Computed values

Zr2PtNiGe4 (space group Pm, monoclinic), neutral V(Pt) center, 32-atom cell, from the pure elements by MACE-MPA-0 (machine-learned potential) (remark: doubtful: it relaxed to a cell whose proportions differ from the given one's by over 8%) => E_f 1.97 eV
TiNbZnSn (space group Pmmm, orthorhombic), neutral Sn(Zn) center, 32-atom cell, from the pure elements by GGA-PBEsol => E_f 0.68 eV
stannite-type CuMn2InSe4, neutral V(Mn) center, 32-atom cell, from the pure elements by r²SCAN => E_f 2.74 eV
MgLaCuZn (space group F-43m, cubic), neutral Zn(Mg) center, 32-atom cell, from the pure elements by r²SCAN => E_f 0.30 eV
SrRh4Si3 (space group P4/mmm, tetragonal), neutral V(Si) center (8-fold site), 32-atom cell, from the pure elements by HSE (remark: doubtful: it includes the strain energy of another functional's geometry) => E_f 5.24 eV
In2Ga4P5Sb (space group Cm), neutral In vacancy (next to 4 P), 36-atom cell, from the pure elements by optPBE-vdW (remark: doubtful: it includes the strain energy of another functional's geometry) => E_f 2.82 eV
Y8Si3Te3Se (space group R-3m, rhombohedral), neutral H(i) center, 30-atom cell, from the pure elements by SevenNet-0 (machine-learned potential) => E_f -0.94 eV
Ag3Te (space group C2/m, monoclinic), neutral Te(i) center, 32-atom cell, Te-rich by r²SCAN (remark: doubtful: it includes the strain energy of another functional's geometry) => E_f 2.93 eV
NaLa2FeO6 (space group R-3, rhombohedral), neutral Fe(La) center, 30-atom cell, from the pure elements by r2SCAN+rVV10 => E_f 6.98 eV
Ta4W3 (space group I4/mmm, tetragonal), neutral V(W) center (next to 4 Ta and 4 W), 35-atom cell, W-rich by HSE (remark: doubtful: it includes the strain energy of another functional's geometry) => E_f 4.14 eV
Ti6TaAlC4 (space group P-6m2, hexagonal), neutral Ti(Ta) center, 48-atom cell, from the pure elements by r2SCAN+D3(BJ)-ATM => E_f -0.11 eV
MoRh2Zn (space group P4/mmm, tetragonal), neutral Mo(Zn) center, 32-atom cell, from the pure elements by PET-OMAD-S (machine-learned potential) => E_f 1.13 eV
CaCu2Al (space group P6_3/mmc, hexagonal), neutral Ca(Al) center, 32-atom cell, from the pure elements by r²SCAN (remark: doubtful) => E_f 2.34 eV
Ta2NbW3 (space group Cmmm, orthorhombic), neutral Ta(Nb) center, 36-atom cell, from the pure elements by PET-OMat-S (machine-learned potential) => E_f -0.15 eV
LaZn4 (space group Cmcm, orthorhombic), neutral V(Zn) center (site 1 of 3), 30-atom cell, Zn-rich by GGA-PBEsol => E_f 1.30 eV
Ba5Sr4Ca4 (space group P-1, triclinic), neutral V(Ca) center (site 1 of 2), 26-atom cell, from the pure elements by r²SCAN => E_f 0.81 eV